DFT results

DFT-r2SCAN predicts that tetragonal CaCu2F6 (space group I4/mmm) has a gap slope with pressure of -11.6 meV/GPa, a theoretical gap slope with log volume of 1.05 eV, a theoretical least direct gap slope with log volume of 1.05 eV, a log moment slope with log volume of 0.06 and a hydrostatic bulk modulus of 90.5 GPa. DFT-r2SCAN gives triclinic La4Cu6MnS10 (space group P-1) a net moment of 0.0 μB/atom.